Computed values

Co$_3$RuPd$_4$Si$_4$ in I$\bar{4}$2m; AM05 (remark: doubtful: it includes the strain energy of another functional's geometry); mixing energy relative to CoPdSi and RuPdSi in the P4/nmm structure: 9.832 meV per atom
CoRuPd$_2$Si$_2$ in P$\bar{4}$m2; DFT-r2SCAN (remark: doubtful: the cell and its end members may not have kept one structure); mixing energy relative to CoPdSi and RuPdSi in the P4/nmm structure: -40.59 meV per atom